* clean W(110) surface, surface W atom (bonded to 10 W, and to C of the adsorbate; level with the adsorbate-free surface's top heavy atom) beside reacted SiMe2(NMe2)2 (split into C5H15N2Si (on W) and CH3 (on W)), coverage 0.88 per nm²: RPBE ΔSCF on r2SCAN+rVV10 geometries (remark: its lab check passed, but had no case like this; other products may be lower) W 4f7/2 core-level binding energy relative to E$_{F}$ (calibrated against one experimental peak) 31.19 eV, W 4f7/2 relative binding energy (substrate line set to zero) -0.20 eV